{"compound": "Au2Co2O6Te", "space_group": "C2/m, No. 12", "system": "lattice fixed to that of Ag2Co2TeO6", "method": "LDA+U", "net magnetic moment μ [μB per atom]": 0.5}
{"compound": "Hf6P2TiZr", "space_group": "P4/mmm, No. 123", "method": "r²SCAN+D3(BJ)", "net magnetic moment μ [μB per atom]": 0.2}
{"compound": "sodium hexafluoroiridate(IV) (Na2IrF6)", "space_group": "P-31m, No. 162", "system": "under 7.5 GPa pressure", "method": "HISS", "net magnetic moment μ [μB per atom]": 0.1}
{"compound": "Ca3Cl2Fe2O4", "space_group": "I4/mmm, No. 139", "system": "lattice fixed to that of Sr3Fe2O4Cl2", "method": "r²SCAN+rVV10", "net magnetic moment μ [μB per atom]": 0.7}
{"compound": "Ag2FeCuSb2O8", "space_group": "P-4", "method": "PBEsol", "net magnetic moment μ [μB per atom]": 0.4}
{"compound": "BrCo2K5S4", "space_group": "I4mm, No. 107", "method": "PBEsol", "net magnetic moment μ [μB per atom]": 0.0}
{"compound": "Co3InSn2", "space_group": "P4mm, No. 99", "method": "r²SCAN+rVV10", "net magnetic moment μ [μB per atom]": 0.7}
{"compound": "CaFeGe2Ir", "space_group": "I-4m2, No. 119", "system": "(100) biaxial strain, ε∥ = +1.5%, ε⊥ = 0", "method": "r²SCAN", "net magnetic moment μ [μB per atom]": 0.6}
{"compound": "orthorhombic chromium(II) iodide", "method": "rVV10", "net magnetic moment μ [μB per atom]": 1.3}
{"compound": "LaTiAl2O6", "space_group": "P-3m1", "method": "PBEsol+SOC", "net magnetic moment μ [μB per atom]": 0.1}
{"compound": "NNi8", "space_group": "Fm-3m, No. 225", "system": "+1% [001] uniaxial strain", "method": "LAK", "net magnetic moment μ [μB per atom]": 0.6}
{"compound": "Cr2Pd3Pt3", "space_group": "Fmmm, No. 69", "method": "HISS", "remark": "not the ground state", "net magnetic moment μ [μB per atom]": 0.2}
{"compound": "IrCoAl2", "space_group": "P4/mmm", "system": "+1% biaxial strain in the (001) plane", "method": "LDA", "net magnetic moment μ [μB per atom]": 0.0}
{"compound": "SrCrO2", "space_group": "P4/mmm", "system": "+1% biaxial strain in the (100) plane", "method": "vdW-DF2", "net magnetic moment μ [μB per atom]": 0.0}
{"compound": "HfPdFeGa", "space_group": "F-43m", "method": "optB88-vdW", "remark": "not the ground state", "net magnetic moment μ [μB per atom]": 0.2}
{"compound": "ordered MnSe0.2Te0.8", "space_group": "I-4m2, No. 119", "system": "lattice fixed to that of Cd5SeTe4", "method": "TM", "net magnetic moment μ [μB per atom]": 2.5}
{"compound": "Fe2PtPd4Ni5", "space_group": "Pm", "method": "LDA (VWN)", "net magnetic moment μ [μB per atom]": 0.9}
{"compound": "PtCoNi2Al4", "space_group": "Amm2", "method": "r²SCAN", "net magnetic moment μ [μB per atom]": 0.1}
{"compound": "FeMn3Ni3", "space_group": "P1, No. 1", "method": "r²SCAN", "net magnetic moment μ [μB per atom]": 0.0}
{"compound": "CrFe3Se4", "space_group": "P-43m, No. 215", "method": "PBEsol", "remark": "doubtful", "net magnetic moment μ [μB per atom]": 1.0}
{"compound": "CrPdS4", "space_group": "P2/m, No. 10", "method": "HLE17", "net magnetic moment μ [μB per atom]": 0.4}
{"compound": "Ag2Mn", "space_group": "C2/m, No. 12", "system": "(010) biaxial strain, ε = +0.5%", "method": "PBEsol", "net magnetic moment μ [μB per atom]": 0.0}
{"compound": "Pd3Ni4", "space_group": "Imm2", "system": "spins ferromagnetic", "method": "HSE06", "net magnetic moment μ [μB per atom]": 0.7}
{"compound": "La2NiO6V", "space_group": "R-3, No. 148", "system": "(0001) biaxial strain, ε = +1%", "method": "r²SCAN", "remark": "not the ground state", "net magnetic moment μ [μB per atom]": 0.3}